Computed values

crystal	symmetry	system	theory	average nearest-neighbor distance ⟨dNN⟩ [Å]	thickness between the outermost atoms [Å]	average spacing between adjacent layers [Å]
monoclinic Ge₂BiSb₃Te₈	Pm, No. 6	freestanding sheet, 2 layers	r²SCAN+rVV10	2.954	25.34	14.22